DFT results

MgZnTiO4 (#8) by hybrid DFT (HSE06) => calculated lowest direct band-gap energy E_dir 4.071 eV, median optical transition energy E_med 8.286 eV
CaGaAsO (#186), [0001], [1-100] shear strain component = +0.75% by HISS => calculated lowest direct band-gap energy E_dir 3.049 eV, harmonic average of the effective mass of holes over crystal directions 0.240 mₑ, E_strain 0.110 meV per atom, shear stress 0.236 GPa
BaCuPO4 (I-4) by r²SCAN0 => calculated lowest direct band-gap energy E_dir 4.155 eV
HfSnGe2O8 (#12) by HSEsol => calculated lowest direct band-gap energy E_dir 3.620 eV
AgNCO (#160) by vdW-DF-cx (remark: doubtful: it relaxed to a cell whose proportions differ from the given one's by over 8%) => calculated lowest direct band-gap energy E_dir 1.838 eV
ZrP2O6Cl2 (P-3m1) by HSE06+D3(BJ) => calculated lowest direct band-gap energy E_dir 5.922 eV
Sc3AuO6 (#2) by DFT (PBEsol) => calculated lowest direct band-gap energy E_dir 1.997 eV
C4MnNS5 (#15), 4 GPa by hybrid DFT (HSE06) => calculated lowest direct band-gap energy E_dir 1.631 eV, harmonic average of the effective mass of holes over crystal directions 0.956 mₑ